First-principles data

## diamond cubic Si (Fd-3m), Ga on Si's site next to interstitial Fe, charge 0, spin 3/2, about C3v symmetry
HSE06 hybrid DFT results
total spin-up minus spin-down population of the Fe atoms: 2.80 electrons
total spin-up minus spin-down population of the Ga atoms: 0.03 electrons
total spin-up minus spin-down population of the Si atoms: 0.18 electrons

## wurtzite GaN (P63mc), Fe on Ga's site next to a vacancy of N, charge +2, spin 2, about Cs symmetry
DD-PBE0 on HSE06 geometries results
total spin-up minus spin-down population of the Fe atoms: 3.70 electrons
total spin-up minus spin-down population of the Ga atoms: -0.07 electrons
total spin-up minus spin-down population of the N atoms: 0.37 electrons

## low quartz (silica), Fe_i, q = +1, S = 3/2, approximately C2 symmetry
r2SCAN on HSE06 geometries results
total spin-up minus spin-down population of the Fe atoms: 2.90 electrons
total spin-up minus spin-down population of the O atoms: 0.11 electrons
total spin-up minus spin-down population of the Si atoms: -0.01 electrons

## monoclinic hafnium oxide, Fe_i, q = -1, S = 1/2, approximately C1 symmetry
HSE06 hybrid DFT results
total spin-up minus spin-down population of the Fe atoms: 1.59 electrons
total spin-up minus spin-down population of the Hf atoms: -0.46 electrons
total spin-up minus spin-down population of the O atoms: -0.14 electrons